Calculated properties

HgZn3O4 (space group Pmn21) / HSE06, on the structure from r²SCANh, of the electrons alone, at long wavelengths / refractive index from the HSE06 hybrid functional 2.160 / HSE06 birefringence 0.039